compound, space group, system, theory, remark, maximum zone-center phonon frequency (no LO-TO splitting) [cm⁻¹]
Mo₃Ru₄Ti, I4/mmm, -, HSE06, without LO-TO splitting, 336
Cr₅Fe₃, Cmmm, -, PBEsol, without LO-TO splitting, 343
C14H30Cl2N4O8, P1, at 4 GPa, r2SCAN+D3(BJ), doubtful: the cell isn't fully relaxed; without LO-TO splitting, 3507
IrNiCu₂, C2/m, -, PET-OMat-S (machine-learned potential), without LO-TO splitting, 254
C2H6N10S2, P-1, at 4.5 GPa, rVV10, without LO-TO splitting, 3068
CaZnAsH, R3̄m, -, MACE-MPA-0 (machine-learned potential), without LO-TO splitting, 1283
C₃H₅N₃O₈, Cmc2₁, -, rVV10, without LO-TO splitting, 3083
La4NbSe2S, Fmmm, -, SevenNet-l3i5 (machine-learned potential), without LO-TO splitting, 233
Co₃PtAl₄, Pmmm, -, SevenNet-0 (machine-learned potential), doubtful: it relaxed to a cell whose proportions differ from the given one's by over 8%; without LO-TO splitting, 328
SrGeF, R3̄m, -, LDA, without LO-TO splitting, 297
BeMgGe₂As₄, I4̄2m, -, PET-MAD-S 1.6 (machine-learned potential), without LO-TO splitting, 504
C₄H₁₀Br₂CuN₁₀, P1̄, 2 GPa, rVV10, without LO-TO splitting, 3344
Ni₂Pt₇, Fmmm, -, r2SCAN, doubtful: the result may have an error that comes from the set-up or the analysis; without LO-TO splitting, 207
NiPtPdCu, F4̄3m, -, PET-OMat-S (machine-learned potential), without LO-TO splitting, 208
SrRu₂Ga₅, Immm, -, PET-OMat-S (machine-learned potential), without LO-TO splitting, 298
YCrFeCoC, Pmmm, -, PET-OMat-S (machine-learned potential), without LO-TO splitting, 569